Calculated properties

compound; symmetry; case; functional; lattice thermal conductivity along c at 300 K by the Boltzmann equation in r2SCAN [W/(m K)]
Tl2CdSiTe4; I-42m, tetragonal; temperature: 300; r²SCAN+rVV10; 0.66
Zn2GaO2N; Cmc21; temperature: 300; r2SCAN meta-GGA; 38.75
Zn3TeS2; Cmc21, orthorhombic; temperature: 300; r²SCAN+rVV10; 15.54
LiIn2PTe2; I-4m2; temperature: 300; r²SCAN+rVV10; 3.26
BePO2N; P21, monoclinic; temperature: 300; r2SCAN meta-GGA; 50.34
Cs2BiSb; P212121; temperature: 300; r²SCAN+rVV10; 0.20
La6(B3O9)(BO3)3; Pm, monoclinic; temperature: 300; r2SCAN meta-GGA; 1.83
barium gold phosphide Ba2AuP; Fm-3m, cubic; temperature: 300; r2SCAN meta-GGA; 1.17
ZnInAl3As4Se; R3m, rhombohedral; temperature: 300; r2SCAN meta-GGA; 9.86
copper beryllium aluminum telluride CuBe2AlTe4; I-4, tetragonal; temperature: 300; r²SCAN+rVV10; 18.05
MgSi9C9; P3m1, trigonal; temperature: 300; r2SCAN meta-GGA; 45.15
NaAgSbAs; Pna21, orthorhombic; temperature: 300; r2SCAN meta-GGA; 0.97